Simulation summary

| compound | space group | case | functional | remark | result |
|---|---|---|---|---|---|
| reactant complex (RC) of the protolysis Hf(OH)₃F(g) + H₂O(g) → Hf(OH)₄(g) + HF(g) | - | multiplicity: singlet | ωB97M-V//ωB97X-D3(BJ) | not checked against measurements | enthalpy relative to the separated reactants at 298 K -57.3 kJ/mol |
| rutile TiO₂ with 4 Ti replaced by Mg and 8 by Sb in a supercell of 12 formula units | - | most stable ordering identified (P42/mnm), optimized at zero stress | GGA-PBEsol | not checked against measurements | calculated Eg 1.2 eV |
| clean cobalt (0001) surface | - | ordered monolayer of the carboxylic acid C12H25NO2 (R-COOH → RCOO* + ½ H2, R = 11-aminoundecyl), packing density 3.81 molecules/nm², 1 per supercell | rev-vdW-DF2 | this kind of calculation missed its lab check; such changes were mostly too negative | work function shift ΔΦ on coating -1.94 eV |
| MgZnSe₂ | No. 115 | La substitutional on Zn, ordered phase of the alloy | r2SCAN+rVV10 with HSE06 band edges | a further charge may be stable; this method missed its lab check | highest stable charge state 1 e; lowest thermodynamically stable charge state 0.00 e |